First-principles data

Zr2Ta3Sc in P-62m, in the ScHf3Zr2 lattice by DFT-HSE06 -> mean density of states in a window of roughly ±0.2 eV centred on EF 0.924 states/eV per atom
Al5InP6 in C222, in the InAl5As6 lattice by DFT-HSE06 -> computed electronic band gap 2.48 eV
Al3In4P6Sb in Cm by PBEsol+D3(BJ) -> computed electronic band gap 0.95 eV
Rh2Ta in Cmcm, -3.6% (010) biaxial strain, out-of-plane dimension fixed by DFT-PBEsol -> wavenumber of the lowest-lying optical phonon at the Brillouin zone centre (negative if imaginary) 110.5 cm^-1